Simulation summary

NH3* dissociation to NH2* + H* on NH/Ir(211) with 9.1 NH species/nm² (A = 1.09 nm²) was studied in r2SCAN+rVV10//rev-vdW-DF2 (remark: the same calculation in rev-vdW-DF2 missed its lab check on clean surfaces' barriers; the layer rearranges into a higher form than its reference, and a lower one may exist), where its reverse barrier height, Eb,rev, from products at infinite separation on the surface equals 1.17 eV.

Within ωB97M-V//ωB97X-D3(BJ), the gas-phase dissociative ionization e⁻ + NiH(dmamp) → Ni(dmamp)⁺ + H + 2 e⁻ (dmamp: 1-dimethylamino-2-methyl-2-propoxo) (remark: not checked against measurements) is found to have a minimum energy thermochemically required for the reaction at 0 K of 9.19 eV.

Within HSE06 on r2SCAN+rVV10 geometries, antipolar orthorhombic (Pbca) ZrO2 with Er on 6.25% of the cation sites and compensating vacancies on 1.56% of the O sites (clamped to the polar phase's (001) plane at 0% biaxial strain, in its own lowest orientation, one quasi-random Zr30Er2O63 cell) (remark: not checked against measurements) is found to have an energy relative to the polar orthorhombic Pca2_1 film of -1.2 meV per formula unit.

Within r2SCAN + harmonic transition-state theory, interstitial oxygen (O_i) diffusion in vanadium aluminum carbide (P63/mmc) (fastest direction, in the (001) plane, at 1 bar O2, assuming a dilute solution and no compound formation) (remark: not checked against measurements; one saddle of the network is mostly a move of host atoms, with an assumed prefactor; beyond the dilute limit, so only a formal value) is found to have a log₁₀[Φ/(atoms m⁻¹ s⁻¹)] at 100 °C of 33.4, a log₁₀[Φ/(atoms m⁻¹ s⁻¹)] at 400 °C of 26.3 and a log₁₀[Φ/(atoms m⁻¹ s⁻¹)] at 800 °C of 23.1.

A Mg_Ga-Cd_Ga pair in gallium phosphide (charge -1, spin 1/2, about Cs symmetry, nucleus: Cd with 4 P at 2.48 to 2.52 Å, part of the defect, 2.52 Å from the atom with the most spin) was studied in PBEsol on HSE06 geometries (remark: the isotropic part lacks core polarization), where its isotropic part of the hyperfine interaction with cadmium-111 equals 50.9 MHz and its b(¹¹¹Cd) [A∥ = a + 2b] equals -20.9 MHz.

A Zr atom (in C9H17N2Zr; bonded to 2 N and 5 C, and to 2 F of the surface) of reacted ZrCp(NMe2)3 (split into C9H17FN2Zr (with F from the slab, on F) and C2H6N (on Si)) on 2×1-reconstructed Si(100) slab with both atoms of every dimer singly F-terminated (adsorbed at an areal density of 0.85/nm²) was studied in r2SCAN ΔSCF on r2SCAN+rVV10 geometries (remark: its lab check passed, but had no case like this; its calibration, in a metal, may not carry over; other products may be lower; less sure for a transition metal in a compound), where its Zr 3d5/2 core-level binding energy (CLBE, from the surface's pre-adsorption vacuum level, aligned to one measured peak) equals 186.44 eV.

A Lu_Hf-Al_Hf pair in monoclinic hafnium oxide (P21/c) (charge -1, spin 1/2, about C1 symmetry, nucleus: O with 3 Hf at 2.04 to 2.13 Å, 4.92 Å from the atom with the most spin) was studied in HSE06 (remark: this charge is never the stable one), where its ¹⁷O isotropic hyperfine coupling constant equals -2.71 MHz, its anisotropic part b of the ¹⁷O hyperfine interaction (A∥ = a_iso + 2b) equals -2.24 MHz, its Voronoi atomic spin population ρ equals 0.012 electrons and its integrated p spin density inside the atomic PAW sphere equals 0.010 electrons.

N on Si's site with added H near the interface of pseudomorphic Si0.75Ge0.25 on Si(001) (0.3 Å on the silicon side of interface no. 1) was studied in r2SCAN (remark: one site in one model; not checked against measurements), where its binding energy (positive if bound) relative to interstitial H 6.8 Å into the Si (Fermi level at the VBM of Si0.75Ge0.25) equals 1.94 eV, its binding energy (positive if bound) relative to interstitial H 6.8 Å into the Si (Fermi level at mid-gap of Si0.75Ge0.25) equals 2.22 eV and its binding energy (positive if bound) relative to interstitial H 6.8 Å into the Si (Fermi level at the CBM of Si0.75Ge0.25) equals 1.80 eV.

A Sc_Hf-Ga_Hf pair in HZO (Pc) (polar orthorhombic phase, Hf and Zr in alternate (001) planes, charge -1, spin 1/2, about C1 symmetry, nucleus: Ga with 6 O at 1.98 to 2.06 Å, part of the defect, 2.0 Å from the atom with the most spin) was studied in HSE06 (remark: this charge is never the stable one), where its nuclear quadrupole coupling constant (NQCC) of gallium-69 equals 11.6 MHz, its electric field gradient asymmetry parameter equals 0.67, its Voronoi atomic spin population ρ equals -0.009 electrons, its net s-electron spin within the atom's projector augmented-wave sphere equals -0.005 electrons, its integrated p spin density inside the atomic PAW sphere equals -0.007 electrons and its Nd↑ − Nd↓ in the atom's PAW sphere equals 0.001 electrons.

the aqueous conversion of [Mg(C2H5O7P2)(H2O)4]⁻ (octahedral, singlet, ligand bound by 2 phosphoryl O, protonated at alcohol O and phosphoryl O) to [Mg(C2H5O7P2)(H2O)3]⁻ (square pyramidal, singlet, ligand bound by 2 phosphoryl O, protonated at alcohol O and phosphoryl O) (balanced by liquid water; ligand, in any protonation state: 1-hydroxyethane-1,1-diphosphonate) was studied in LC-ωPBE-D3(BJ)/SMD//B3LYP-D4 with no outer waters (remark: not checked against measurements), where its standard Gibbs energy change (ΔG°, 25 °C) equals 14.6 kJ mol⁻¹.

Within HSE06, interstitial O near the interface of amorphous HfO2 on amorphous Al2O3 (3.2 Å into the amorphous HfO2 from interface 2, bonded to 1 Al + 1 Hf + 1 O at charge +2, bonded to 1 Al + 2 Hf at charge -2) (remark: one site in one model; this method missed its lab check) is found to have a thermodynamic transition level ε(+1/0) relative to the valence band maximum of amorphous HfO2 of 1.25 eV, a (+1/0) charge transition level below the CBM of amorphous HfO2 of 4.31 eV, a thermodynamic transition level ε(+1/0) relative to the valence band maximum of amorphous Al2O3 of 0.99 eV and a (+1/0) charge transition level below the CBM of amorphous Al2O3 of 4.45 eV.

Within PBE0-D3(BJ)//ωB97X-D3(BJ), the gas-phase ion-pair formation e⁻ + Si(OMe)3(dmae) → Si(OMe)3⁻ + dmae⁺ (rearranged) + e⁻ (dmae: 2-dimethylaminoethoxo) (remark: not checked against measurements) is found to have a minimum energy thermochemically required for the reaction at 0 K of 8.55 eV.

Within RPBE//rev-vdW-DF2, the reaction RuO4* → RuO3* + O* on Ru(10-15) precovered with 5.9 Si per nm² (1.35 nm² cell) (remark: the barrier may be far too high, as the top wasn't joined to the reactant; no saddle, as the path falls straight to the products) is found to have a forward barrier on the proposed reaction coordinate, measured from the adsorbed reactant of 0.48 eV and a maximum energy along the proposed reaction path, relative to the gas-phase reactant of -4.24 eV.

Ti-doped Ir(111)/bcc Ta(110) coincidence interface (substituting on the most compressed Ir site, solute coverage 1 atom/0.77 nm², coincidence of 6:5 surface cells, twist angle 19.5°, in-plane strain in Ta of 0.8% and -1.3%) was studied in r2SCAN (remark: not checked against measurements; an idealized interface, with no sites tried inside the Ta), where its solute binding energy relative to a substitutional site in bulk Ir, negative if bound equals 0.12 eV.

Within r2SCAN molecular dynamics, one impact of a neutral 50 eV Ar atom on reorganized amorphous Si3N4 network with fluorine and NH present (incident at 75° from the normal, on a line that passes 1.95 Å from F 0.4 Å below the top and 1.99 Å from H 0.7 Å above the top, slab at 0 K, depths below the host's highest atom, negative above it) (remark: one trajectory, not a mean; a learned potential made the glass) is found to have a projectile depth at 0.8 fs of -3.24 Å, a projectile depth at 5 fs of -3.07 Å, a projectile depth at 9.2 fs of -2.90 Å, a projectile depth at 13.4 fs of -2.73 Å, a projectile depth at 17.6 fs of -2.57 Å and a projectile depth at 21.8 fs of -2.41 Å.

An ordered monolayer of the amine C18H39N (R-NH2 → RNH2*, R = octadecyl) on Ag(111) (clean surface) (2-molecule cell, 3.97 molecules/nm²) was studied in r2SCAN+rVV10 on rev-vdW-DF2 geometries (remark: not checked against measurements; not every molecule is bonded to the surface), where its monolayer formation energy per molecule from the uncoated substrate and the vapor (negative values favorable) equals -2.05 eV.

Within LAK on r2SCAN geometries, an O atom (bonded to 1 In and 2 Ga; 3.25 Å from the defect) at an O vacancy (charge 0; the missing O was bonded to 1 In and 2 Ga; nearest metals In at 1.7 Å, Ga at 1.8 Å, Ga at 2.8 Å, Ga at 3.1 Å and In at 3.3 Å) in a-InGaO (In:Ga = 1:2) (remark: such values missed their lab check; a learned potential made the glass; includes a lasting rearrangement of the glass) is found to have a ¹⁷O C_Q of 5.35 MHz.

Within r2SCAN, a C_O center in tetragonal barium titanate (P4mm) (2c site, 2-fold coordinated by titanium, average site–Ti distance 1.99 Å) (remark: the perfect host is probably unstable at 0 K; the spin is unsure) is found to have a number of unpaired electrons in the +6 charge state of 0.0.

the reactant-side complex (gas-phase protolysis, HfI4 + H2O2 → Hf(OOH)I3 + HI) (singlet spin state) was studied in PBE0-D3(BJ)//ωB97X-D3(BJ) (remark: not checked against measurements), where its H − H(separated reactants) at 298 K equals -54.7 kJ mol⁻¹.

A Ga atom (neighbours O at 1.84, 1.86 and 1.89 Å; H at 1.58 Å; nearest metal Ga at 2.77 Å; 1.58 Å from the defect) at an O vacancy with one H 2.4 Å away (charge -1; as H on metal; the missing O was bonded to 2 Ga and 1 Zn; the metals nearest to the vacant site are Ga at 1.5 Å, Zn at 1.7 Å, Ga at 2.1 Å, Ga at 2.6 Å and Ga at 2.9 Å) in a-GaZnO (Ga:Zn = 5:1) was studied in HSE06 ΔSCF on r2SCAN geometries (remark: not checked against measurements; a learned potential made the glass; metals trap two of the electrons; without the cell's charged background, about 0.2 eV higher per unit of positive charge), where its XPS chemical shift ΔEb of the Ga 2p level relative to its mean in the defect-free film equals -0.58 eV.

An O atom (bonded to 1 In and 2 Ga; 2.88 Å from the defect) at an O vacancy (charge +2; the missing O was bonded to 3 Ga; nearest metals Ga at 2.1 Å, Ga at 2.3 Å, Ga at 2.7 Å, Ga at 2.7 Å and Ga at 3.8 Å) in amorphous In-Ga oxide (In:Ga = 1:5) was studied in r2SCAN (remark: not checked against measurements; a learned potential made the glass; without the cell's charged background, about 0.2 eV higher per unit of positive charge; with the core hole its sign may differ), where its initial-state O 1s core-level binding energy shift relative to the O average in the defect-free film equals 0.05 eV and its change in the atom's initial-state O 1s binding energy on introducing the defect equals 0.29 eV.

a polar Pca2_1 ZrO2(001) slab between the (110) faces of two tungsten electrodes shorted together (8 cation planes thick, bcc W strained to fit the film, abrupt single-domain model, polarization counted from cubic fluorite, with 1 O removed for each outermost cation at its top interface) was studied in RPBE on r2SCAN+rVV10 geometries (remark: not checked against measurements), where its ferroelectric modulation of the two-interface mean electron barrier (P↑ minus P↓) equals -0.60 eV and its energy per unit area for upward polarization relative to downward equals 0.47 J m⁻².

Within r2SCAN with HSE06 band edges, an Au_Ge center in α-quartz germanium dioxide (optimal growth conditions for doping, Au at 0 eV and Ge at -3.08 eV on a chemical-potential scale where the pure elements are 0) (remark: not checked against measurements) is found to have a defect formation energy of the +1 charge state for EF at the valence band edge of 3.81 eV, a defect formation energy of the 0 charge state for EF at the valence band edge of 5.25 eV, a defect formation energy of the -1 charge state for EF at the valence band edge of 7.84 eV, a defect formation energy of the -2 charge state for EF at the valence band edge of 12.77 eV and a defect formation energy at mid-gap of 5.10 eV.

Within RPBE//rev-vdW-DF2, Ru(C6H6)(chd) adsorbed on Al-terminated RuAl(100) precovered with 22.3 Ru per nm² (1.61 nm² cell, chd: 1,3-cyclohexadiene) (remark: the same calculation in rev-vdW-DF2 missed its lab check on clean surfaces; the surface itself rearranges; an adsorbate's ring lies on the surface, and has nearly left its metal; it may split as it lands; the search may have missed a lower arrangement of the layer; it binds differently on the clean surface) is found to have a change in adsorption energy relative to the clean surface (positive = weaker binding) of -4.08 eV.

Reacted GaCl3 (split into Cl2Ga (on Ta) and Cl (on Ta)) on clean, distorted cubic TaN(100) surface (adsorbed at an areal density of 0.65/nm²) was studied in r2SCAN on r2SCAN+rVV10 geometries (remark: the thin slab distorts; the surface is metastable, as it has a lower form; other products may be lower), where its Φ (with adsorbate) equals 3.98 eV.

Ni at the coincidence-site interface formed by Mo(110) and 3C-SiC(111) with Si termination (areal solute density 1/0.84 nm⁻², commensurate 6:5 surface cells, θ = 19.5°, ε(SiC) = 2.3%, 0.2%) was studied in RPBE (remark: the same calculation in r2SCAN missed its lab check; an idealized interface, with no sites tried inside the SiC), where its change in Griffith work of interfacial separation per solute atom (Rice-Wang, negative if embrittling), solute on the molybdenum fracture surface equals -0.50 eV.

Within HSE06, a Ti_Al-Sc_Al pair in aluminum nitride (lowest-energy configuration for each charge state) (remark: not checked against measurements) is found to have a change in defect formation energy at -1.5% volumetric strain under hydrostatic deformation, charge state +1, Fermi level at the VBM of 193 meV, a change in defect formation energy at +1.5% volumetric strain under hydrostatic deformation, charge state +1, Fermi level at the VBM of -187 meV, a change in defect formation energy at -2% biaxial strain in the (001) plane for charge state +1, with the Fermi level at the VBM of 336 meV, a change in defect formation energy at +2% biaxial strain in the (001) plane for charge state +1, with the Fermi level at the VBM of -355 meV, a change in defect formation energy at -1% strain under uniaxial stress along [100] for charge state +1, most favorable orientation, Fermi level at the VBM of 50 meV and a change in defect formation energy at +1% strain under uniaxial stress along [100] for charge state +1, most favorable orientation, Fermi level at the VBM of -64 meV.

A Pd_i center in MgZnSe2 (P-4m2) (alloy with ordered site occupancies) was studied in HSE06, where its shortest Pd–Zn bond length, q = +2 equals 2.75 Å, its shortest Pd–Zn bond length, q = +1 equals 2.65 Å and its shortest Pd–Se bond length, q = 0 equals 2.67 Å.

a free-standing (111) film of 6 cation layers cut from monoclinic (P21/c) Hf0.5Zr0.5O2 (Hf and Zr in alternate planes, bare, doped with 1 Si for Hf per 49 Å² cell, dopants in the second cation layer) was studied in one-shot HSE06 on r2SCAN+rVV10 orbitals and geometries (remark: the same calculation in r2SCAN+rVV10 missed its lab check), where its Si segregation energy relative to the slab centre (negative if favourable) equals -0.632 eV per Si.

A Va_Mg-Al_Mg pair in magnesium oxide (charge 0, spin 1/2, about Cs symmetry, nucleus: Mg with 6 O at 2.03 to 2.15 Å, 2.15 Å from the atom with the most spin, mean of 2 alike) was studied in PBEsol on HSE06 geometries (remark: HSE06, which gave the structure, may spread the hole too far; its structure isn't quite that of the measured centre), where its ²⁵Mg quadrupolar coupling constant CQ equals 1.59 MHz and its Voronoi atomic spin population ρ equals -0.004 electrons.

Within HSE06 on r2SCAN geometries, an O atom (bonded to 1 In and 3 Zn; 3.10 Å from the defect) at interstitial H (charge -1; as H on metal; nearest metals Zn at 1.6 Å, In at 2.0 Å, Zn at 2.4 Å, Zn at 2.6 Å and Zn at 3.2 Å) in a-InGaZnO (In:Ga:Zn = 5:1:6) (remark: such values missed their lab check; a learned potential made the glass; usually not the lowest form at this charge; includes a lasting rearrangement of the glass) is found to have a ¹⁷O C_Q of -4.73 MHz.

Interstitial Ir in alpha-Al2O3 (R-3c) (charge +2, spin 1/2, about Ci symmetry, nucleus: Al with 6 O at 1.82 to 2.08 Å, 2.87 Å from the atom with the most spin, mean of 2 alike) was studied in DD-PBE0 on HSE06 geometries (remark: the isotropic part lacks core polarization), where its ²⁷Al isotropic hyperfine coupling constant equals -2.98 MHz and its ²⁷Al anisotropic hyperfine constant b (A∥ = a + 2b) equals 0.57 MHz.